{"formula": "BaYb2CuO5", "sg": "Pnma", "xc": "HSEsol", "site-resolved spin magnetic moment of Yb [Bohr magnetons]": 0.98, "site-resolved spin magnetic moment of Cu [Bohr magnetons]": 0.70}
{"formula": "YbVO4", "sg": "I41/amd", "xc": "B3LYP", "site-resolved spin magnetic moment of Yb [Bohr magnetons]": 0.99}